| crystal | symmetry | system | functional | remark | result |
|---|---|---|---|---|---|
| CdI2-type SnSe2 | - | Te at the Se position, site fraction 1/18 | MS-B86bl | doubtful: it includes the strain energy of another functional's geometry | substitution energy 0.4 eV |
| Y3Sc2 | R-3m | neutral Sc vacancy, 35-atom cell | r2SCAN meta-GGA | - | average outward movement of the atoms coordinating the defect site 0.053 Å; maximum host-atom displacement 0.126 Å |
| CuScY | P4/nmm | (100) surface, 11.1 Å thin film | GAM | - | E_vac − EF 2.8 eV |
| Ga2MnO4 | C2/m | (110) surface, 11.5 Å thin film | r²SCAN+rVV10 | not the ground state | magnetic moment 0.7 μB/atom |
| BiSeBr | - | As at the Se position in a sheet, site fraction 1/12 | r2SCAN meta-GGA | - | total spin magnetic moment of the cell 1 μB; largest local spin magnetic moment μ_spin 0.366 μB |
| Mo5VGe2 | P-4m2 | neutral antisite Ge on the Mo sublattice (next to 2 V), 32 atoms/cell | optB88-vdW | - | DOS near EF (about ±0.4 eV) 0.585 states/eV per atom |
| ZrY2Mg6 | P6/mmm | neutral H interstitial, 27 atoms/cell | DFT (PBEsol) | - | maximum host-atom displacement 0.081 Å |
| La3SeS2 | P-3m1 | neutral S vacancy, 24-atom cell, from the pure elements | DFT (PBEsol) | - | energy of formation 4.9 eV |
| La3Y5S8 | R-3m | neutral H interstitial, 32-atom cell | r2SCAN meta-GGA | - | DOS near EF (about ±0.4 eV) 0.456 states/eV per atom |
| CaNi4Sn6 | I-42m | - | DFT (PBEsol) | - | min. optical phonon freq. at Γ (imag. as negative) 46.98 cm⁻¹ |
| V2LaSi2C | P4/mmm | Ge at the Si position, site fraction 1/8 | r2SCAN meta-GGA | - | lattice parameter along the a axis 4.076 Å; c 5.605 Å; average nearest-neighbor distance at the 5-coordinate dopant site 2.585 Å; per-atom volume change ΔV/V0 0.474 % |
| Au3LaSr | Cmcm | (010) surface, 14.3 Å thin film | DFT (PBEsol) | - | DOS near EF (about ±0.2 eV) 0.612 states/eV per atom |